DFT results

| Formula | Space group | Functional | Remark | Energy relative to the I-4m2 structure [meV/atom] |
|---|---|---|---|---|
| GeSb2S4 | R-3m, no. 166 | LDA | doubtful: it includes the strain energy of another functional's geometry | 129.8 |